Calculated properties

## amorphous In-Ga oxide (In:Ga = 3:1), In atom (bonded to 5 O; to 6 O without the defect; 2.49 Å from the defect) at an O vacancy (charge +2; the missing O was bonded to 4 In; nearest metals In at 2.3 Å, In at 2.3 Å, In at 2.5 Å, In at 3.0 Å and In at 3.2 Å)
HSE06 on r2SCAN geometries results
remark: such values missed their lab check, which had only other elements; a learned potential made the glass; includes a lasting rearrangement of the glass
nuclear quadrupole interaction constant C_Q(¹¹⁵In): 139 MHz